HSE06 gives 6H-silicon carbide (P63mc configuration 2 prior to optimization) a calculated Eg (direct) of 4.171 eV. Experimentally, SiC (3C, F-43m) has a smallest direct gap of 6.0 eV (298 K). r2SCAN+D3(BJ) predicts that Ga3InSe3S in P3m1 (+1% (0001) biaxial strain) has a lattice parameter a of 3.808 Å, a unit cell dimension c of 16.06 Å, a D_calc of 4.882 g/cc, an avg. NN distance rNN of 2.476 Å, a smallest first-neighbour distance of gallium of 2.403 Å and a first-shell Ga bond distance (max.) of 2.614 Å. r2SCAN predicts that ordered CdSe0.25Te0.75 in P-4m2 has a harmonic mean of the directional hole effective masses of 0.217 m_e, a polycrystalline shear modulus in the Voigt-Reuss-Hill approximation of 14.36 GPa, an E_Hill of 38.75 GPa, an elastic stiffness coefficient c11 of 66.99 GPa and an elastic stiffness coefficient c12 of 25.53 GPa. PBEsol gives lithium nitride in P6/mmm (-1% (0001) biaxial strain) an elastic strain energy of 1.490 meV atom⁻¹ and an average in-plane stress (σxx + σyy)/2 (tensile > 0) of -1.694 GPa. r2SCAN predicts that TaRuCN in P-6 has a heat of formation of 0.01 eV/atom. PBE+D3 predicts that Cu2InAlTe4 in I-4 has an elastic stiffness coefficient c13 of 43.70 GPa, an elastic stiffness coefficient c33 of 71.33 GPa, an elastic stiffness coefficient c44 of 24.31 GPa, a Poisson's ratio (Voigt–Reuss–Hill average) of 0.330, an isotropic aggregate VP of 3.799 km s⁻¹ and a polycrystalline shear wave velocity of 1.913 km s⁻¹. rSCAN predicts that LaLuO3 in P3m1 (remark: doubtful) has a me* of 1.23 m_e. PBE+D3(BJ) gives InSbSe2Te in R3m (+1% (0001) biaxial strain) an elastic strain energy of 1.356 meV atom⁻¹ and an average in-plane stress (σxx + σyy)/2 (tensile > 0) of 0.782 GPa.